Calculated properties

## iridium(001)/aluminum fluoride (01−12) interface
r²SCAN+rVV10 with HSE06 band edges results
barrier height Φ_Bn: 2.59 eV

## BaSi6 on silicon(001), with Al segregation
r²SCAN with HSE06 band edges results
remark: this method failed its lab check
barrier height Φ_Bn: 0.78 eV
barrier height Φ_Bp: 0.34 eV

## ScCu on 4H-SiC(0001)
r²SCAN with HSE06 band edges results
remark: this method failed its lab check
barrier height Φ_Bn: 1.24 eV
barrier height Φ_Bp: 1.89 eV

## cubic terbium arsenide (100)/cubic copper niobium selenide (100) interface
r²SCAN+rVV10 with HSE06 band edges results
remark: this method failed a lab check: a barrier's change between two metals on one substrate; 4f levels left out
barrier height Φ_Bn: 0.58 eV
barrier height Φ_Bp: 1.56 eV

## TiRh3 on AlGaAs2(110)
r²SCAN with HSE06 band edges results
remark: this method failed its lab check
barrier height Φ_Bn: 0.89 eV
barrier height Φ_Bp: 0.85 eV

## cubic ZrRu(110)/cubic silver molybdate (110) interface
r²SCAN+rVV10 with HSE06 band edges results
remark: this method failed a lab check: a barrier's change between two metals on one substrate
barrier height Φ_Bn: 1.06 eV
barrier height Φ_Bp: 2.43 eV

## YC2 on diamond(001)
r²SCAN with HSE06 band edges results
remark: this method failed its lab check
barrier height Φ_Bn: 4.83 eV
barrier height Φ_Bp: 0.47 eV

## Pt in place of Al at the interface of Al(001) on Si(001), 1.69×10¹⁴ per cm²
HSE06 results
remark: an idealized interface; the same calculation in r2SCAN failed its lab check
electron injection barrier at the contact: 0.85 eV
p-type SBH: 0.30 eV